Computed values

Sc3Cu4Si2 in P-62m
functional: MACE-MPA-0 (machine-learned potential)
bulk modulus: 105 GPa

monoclinic C4Ge5Si in Cm, No. 8
functional: PET-OMat-S (machine-learned potential)
bulk modulus: 139 GPa

triclinic At7Cd4Cl in P1, No. 1
functional: PET-MAD-S 1.6 (machine-learned potential)
bulk modulus: 11 GPa

rhombohedral PdPt3Se3Te5 in R3, No. 146
functional: r²SCAN
remark: doubtful: differences from other cells or methods may come from unequal k-meshes, smearings or other settings
bulk modulus: 97 GPa